DFT-PBE predicts that BaCa2Te3 in Cmcm, orthorhombic has a volume of 37.3 Å3/atom.
DFT-HSE06 gives Li2BeSiS4 in I-4, tetragonal a theoretical energy gap of 4.23 eV.